Sr2HfNiO6 (space group P4/mmm), -1.5% biaxial strain in the (110) plane
functional: DFT-PBEsol
remark: doubtful: the average over energy may be far from the value at the Fermi level itself, and can even change the other way
density of electronic states g(E) within roughly 0.2 eV on either side of the Fermi level: 0.818 states/eV per atom

MnFeF6 (space group R-3)
functional: DFT-PBEsol
remark: not the ground state
density of electronic states g(E) within roughly 0.2 eV on either side of the Fermi level: 0.714 states/eV per atom
spin polarisation of the electronic states near the Fermi level: -34.86 %
G_VRH: 24.61 GPa
aggregate Young's modulus Y (VRH): 45.89 GPa
C11: 49.25 GPa
C12: -28.00 GPa

ScMnGe (space group I4/mmm)
functional: r²SCAN+rVV10
density of electronic states g(E) within roughly 0.2 eV on either side of the Fermi level: 0.823 states/eV per atom
spin polarisation of the electronic states near the Fermi level: -30.24 %
max. atomic spin moment m_s: 3.894 μB

VCl3 (vanadium(III) chloride) (space group R-3)
functional: DFT (LDA)
density of electronic states g(E) within roughly 0.2 eV on either side of the Fermi level: 0.997 states/eV per atom
spin polarisation of the electronic states near the Fermi level: 100 %
max. atomic spin moment m_s: 1.680 μB

Au2Pb5 (space group R-3m), at 1 GPa
functional: HISS+SOC
density of electronic states g(E) within roughly 0.2 eV on either side of the Fermi level: 0.363 states/eV per atom

WCo3 (space group Pm-3n), spins alternating (111) planes
functional: AM05
density of electronic states g(E) within roughly 0.2 eV on either side of the Fermi level: 1.220 states/eV per atom
max. atomic spin moment m_s: 0.000 μB

InBi2 (space group P6/mmm), +1.6% uniaxial strain along [1-100]
functional: SCAN
density of electronic states g(E) within roughly 0.2 eV on either side of the Fermi level: 0.484 states/eV per atom
Fermi velocity averaged over the Fermi surface: 10.57 10⁵ m/s

FeAlSi (space group C2/m)
functional: DFT-PBEsol
density of electronic states g(E) within roughly 0.2 eV on either side of the Fermi level: 0.751 states/eV per atom